DFT results

CdTe(110) covered by Ti<sub>3</sub>Rh<sub>5</sub>
functional: DFT-r2SCAN
interface energy: 1.12 J/m²

tetragonal BaMoO<sub>4</sub>(001) with a TiSi<sub>2</sub>(010) (Cmcm) overlayer
functional: r2SCAN+rVV10
remark: this method failed a lab check: work of separation
work of separation: 1.41 J/m²

Ti<sub>5</sub>Si<sub>3</sub>(0001) contact on Si<sub>0.5</sub>Ge<sub>0.5</sub>(111) with In at the Ge or Si site of the interface, 1.88 x 10^14 cm^-2
functional: DFT-HSE06
remark: another sort of site lies lower; an idealized interface; the same calculation in r2SCAN failed its lab check
shift of the electron barrier (doped less clean): 0.07 eV

cubic GaSb(110)/monoclinic As<sub>2</sub>Se<sub>3</sub>(010) heterojunction
functional: r2SCAN+rVV10 with HSE06 band edges
valence offset (film less substrate): 1.17 eV
conduction offset (film less substrate): -0.18 eV

Ru(0001)/TeO<sub>2</sub>(100) interface
functional: r2SCAN+rVV10
spacing: 2.08 Å

In substituting for Ge at the NiGe(212)/Ge(001) interface, 1.55 x 10^14 cm^-2
functional: DFT-r2SCAN
remark: the contact is strongly strained; an idealized interface; this method failed its lab check
energy relative to the main interface site (in place of Ge, in the interior of Ge): 0.87 eV
energy relative to the main interface site (in place of Ge, in the seventh atomic layer of Ge): 0.84 eV
energy relative to the main interface site (in place of Ge, in the third atomic layer of Ge): 0.33 eV
energy relative to the main interface site (in place of Ge, in the second atomic layer of Ge): 0.09 eV
energy relative to the main interface site (in place of Ge, in the first atomic layer of Ge): 0.02 eV
energy relative to the main interface site (in place of Ge, in the second atomic layer of NiGe): 0.10 eV

interface between Pd(001) and GaAs(001)
functional: DFT-r2SCAN
remark: an idealized interface; this method failed its lab check on Si and Ge
electron barrier: 0.55 eV
hole barrier: 0.41 eV

Au(001)/NbO(110) interface
functional: r2SCAN+rVV10
work of separation: 2.74 J/m²
work of adhesion (at most twice the metal's surface energy): 2.74 J/m²
contact angle: 15 degrees
spacing: 1.98 Å

orthorhombic LaBO<sub>3</sub>(101) with an orthorhombic AlInN<sub>2</sub>(010) [wurtzite (10-10)] overlayer
functional: r2SCAN+rVV10
work of separation: 1.22 J/m²
shortest distance across: 2.22 Å
interface dipole: 0.72 eV

cubic MnS(100) with a tetragonal Zr<sub>3</sub>GeO<sub>8</sub>(001) overlayer
functional: r2SCAN+rVV10
work of separation: 1.50 J/m²
shortest distance across: 2.04 Å
interface dipole: 0.31 eV

P42/mnm MgF2(100) on Fm-3m Ag(100)
functional: r2SCAN+rVV10
remark: this method missed its lab check
static permittivity of the film along the normal: 5.38

monoclinic BaBiO<sub>3</sub>(111)/SiC(110) (F-43m) heterojunction
functional: r2SCAN+rVV10 with HSE06 band edges
valence offset (film less substrate): 0.58 eV
conduction offset (film less substrate): -1.05 eV